Computed values

- ZnO(0001) (wurtzite, hydroxylated, 5.6 bridging OH/nm²), surface Zn atom (bonded to 4 O; 1.3 Å below the adsorbate-free surface's top heavy atom; Zn-O 1.95 to 2.03 Å) beside the adsorbed product of the step OH* + AcOH → OAc* + H2O, adsorbed at a surface density of 0.92 × 10¹⁴ per cm²: PBEsol ΔSCF on r2SCAN+rVV10 geometries (remark: the slab has an unscreened polarization field; the slab's own field lowers the top's lines by roughly 0.2 eV against the substrate's; its calibration, in a metal, may not carry over; the product may have lower forms) Zn 2p3/2 core ionization energy (relative to the vacuum level of the surface with no adsorbate, calibrated using one experimental peak) 1024.31 eV